monoclinic zirconia in P2_1/c, F_O center, charge 0, spin 1/2, on the O site with 3 Zr at a mean 2.09 Å, about C1 symmetry, nucleus: Zr with 7 O at 2.08 to 2.27 Å, 3.25 Å from the atom with the most spin by PBEsol on HSE06 geometries (remark: not checked against measurements) => e²qQ/h (⁹¹Zr) -15.4 MHz